First-principles data

Compound, System, Functional, Remark, Result
interstitial B at the Σ9 (114)[1-10] symmetric tilt grain boundary in bcc W, "one B atom per 0.21 nm² of boundary, pulled along its normal at 0 K with the lateral lattice held, 34-site bicrystal 4.5 Å across at its narrowest with boundaries 13 Å apart, strain counted from the clean bicrystal's length, tension positive", PBEsol, not fully relaxed, axial stress at an applied strain of 21.75% 32.2 GPa; axial stress at an applied strain of 22.5% 31.8 GPa; axial stress at an applied strain of 24% 32.6 GPa
interstitial O at the Σ5 (210)[001] symmetric tilt grain boundary in fcc Cu, "one O atom per 0.14 nm² of boundary, pulled along its normal at 0 K with the lateral lattice held, 30-site bicrystal 3.6 Å across at its narrowest with boundaries 12 Å apart, strain counted from the clean bicrystal's length, tension positive", r²SCAN, "not fully relaxed; a rearranged structure's, as it has already given way in part", axial stress at an applied strain of 15% 6.6 GPa
"interstitial N segregant at a Σ9 symmetric tilt grain boundary in BCC Mo (boundary plane (114), tilt axis [1-10])", "one N atom per 0.21 nm² of boundary, pulled along its normal at 0 K with the lateral lattice held, 36-site bicrystal 4.5 Å across at its narrowest with boundaries 14 Å apart, strain counted from the clean bicrystal's length, tension positive", PBEsol, not fully relaxed, axial stress at an applied strain of 18% 15.0 GPa